Simulation summary

## adsorbed layer of Cl atoms on Al-terminated RuAl(100), A = 1.07 nm²
rev-vdW-DF2 results
work function at a coverage of 0.9 per nm²: 4.09 eV
average net Bader charge on each adsorbate at 0.9 nm^-2: -0.87 e
work function at a coverage of 3.7 per nm²: 5.47 eV
average net Bader charge on each adsorbate at 3.7 nm^-2: -0.84 e
work function at a coverage of 5.6 per nm²: 5.76 eV
average net Bader charge on each adsorbate at 5.6 nm^-2: -0.82 e

## an adlayer of SiH on Si-terminated MnP-type RhSi(011) (axes b < a < c), 1.58 nm² cell
rev-vdW-DF2 results
work function at a coverage of 13.3 per nm²: 4.54 eV
average net Bader charge on each adsorbate at 13.3 nm^-2: 0.14 e